r2SCAN+rVV10 with HSE06 band edges predicts that interstitial K in In4AsP3 [P-43m] (an ordered alloy) (remark: a lower state may be missing) has a most positive stable charge of 1 e and a minimum stable charge q_min of 0.00 e.
r2SCAN+rVV10 predicts that an N atom (in H3N2; bonded to 2 H and N, and to Ga of the surface; donating an H bond to N) of the adsorbed product of the step N2H4 → NHNH2* + H* (N2H4 dissociates at a bond to H) on bare GaN(10-10) (coverage 1.01 per nm²) (remark: the product may have lower forms) has a N-H bond length (min) of 1.02 Å, a longest N–H bond of 1.03 Å, a bond distance R(N–N) of 1.47 Å, a nitrogen–gallium bond distance to the surface of 2.09 Å, a length of the hydrogen bond donated to nitrogen, measured between H and the acceptor of 2.26 Å and a Δz above the uppermost heavy atom of the adsorbate-free surface of 1.7 Å.
PBE0-D3(BJ)//ωB97X-D3(BJ) predicts that the reactant complex of the gas-phase protolysis MoH2Cp2 + H2O2 → MoH(OOH)Cp2 + H2 (in the singlet electronic state) (remark: not checked against measurements) has an enthalpy relative to the separated reactants at 298 K of -34.1 kJ/mol.
rev-vdW-DF2//r2SCAN+rVV10 predicts that the etch step (*O)3Si(CH3) + OH(g) → (*O)3Si(CH2•) + H2O(g) (OH• taking H) on hydroxylated α-cristobalite SiO2(101) (4.9 OH/nm², single silanols) (1.63 nm² slab model) (remark: r2SCAN+rVV10 missed its lab check on barriers; a barrierless path may exist; semilocal DFT tends to lower or remove radicals' barriers) has an E_act (adsorbed reactants → TS) of -0.07 eV, a TS energy relative to isolated reactants of -0.68 eV, an activation energy of the reverse reaction starting from the adsorbed products of 0.70 eV and a max(E_later − E_earlier) over all pairs of states on the reaction pathway, desorption included of 0.61 eV.
optB88-vdW on rev-vdW-DF2 geometries gives an ordered monolayer of the phosphonic acid C6H2F5O3P (R-PO(OH)2 → RPO3H* + H*, R = pentafluorophenyl, H* on a surface anion) on bare monoclinic HfO2(001) (3.79 molecules per nm², 2 per cell) (remark: not checked against measurements; the surface may rebuild to a lower form; protons moved, so the layer isn't quite the equation's product; includes a rearrangement of the surface) a SAM formation energy per molecule vs the unfunctionalized surface and gas-phase precursor (negative if exothermic) of -3.89 eV.
r2SCAN molecular dynamics predicts that the recoil ejection of SiF from the surface of Si(110) with one Si-H bond per outermost atom, of which 0.8 per nm² are converted to Si-F (SiF group with 3 Si–Si bonds to the solid and its Si at 1.31 Å below the outermost atom, launched as a whole with 10.1 eV along the outward normal, 1.25 nm² surface cell, T = 0 K, single trajectory) has an upward displacement of the SiF after 8.34 fs of 0.53 Å, an upward displacement of the SiF after 17.1 fs of 1.03 Å, an upward displacement of the SiF after 27.6 fs of 1.56 Å, an upward displacement of the SiF after 39.6 fs of 2.05 Å, an upward displacement of the SiF after 53.1 fs of 2.51 Å and an upward displacement of the SiF after 71.1 fs of 3.02 Å.
r2SCAN-D4/SMD//B3LYP-D4 predicts that the wet chemical oxidation of the Si-Si bond of Si(OH)3-SiH2F (Si cluster model) with aqueous H2O2 (multistep oxidation in 1 M etchant with 3 extra explicit solvent waters) (remark: this method missed its lab check) has a Δ‡G at 25 °C (greatest increase from the reactants or any preceding local minimum) of 29.7 kJ/mol and a log10 of the per-bond transition state theory rate in s⁻¹ at 25 °C in 1 M etchant of 7.6.
DFT (r2SCAN) predicts that interstitial O at the coincidence interface of RuAl(110) with O-terminated α-quartz SiO2(0001) (area per solute 1.26 nm², supercell with 10:6 surface cells, rotation angle 0°, in-plane strains in SiO2 of 1.1% and -1%) (remark: this method missed its lab check; an idealized interface, with no sites tried inside the SiO2; the partner has distorted; may not be fully relaxed; the host has moments that may be an artifact; the interface was relaxed in a higher electronic state; the conductor would break within itself first; the fracture surfaces are metastable; the bare oxygen-rich face may have a lower form) has a change in Griffith work of interfacial separation per solute atom (Rice-Wang, negative if embrittling), solute on the RuAl fracture surface of -0.93 eV and a ΔW_sep (solute on the RuAl fracture surface) of -0.12 J/m².